DFT results

Ba/CdS(000-1)
functional: r2SCAN meta-GGA
interfacial energy: -4.83 J/m^2

TiSi2/BAs(001)
functional: r2SCAN meta-GGA
interfacial energy: 1.25 J/m^2

Pd/GaAs(110)
functional: r2SCAN meta-GGA
interfacial energy: -1.61 J/m^2

Pd/CdSe(10-10)
functional: r2SCAN meta-GGA
interfacial energy: 0.496 J/m^2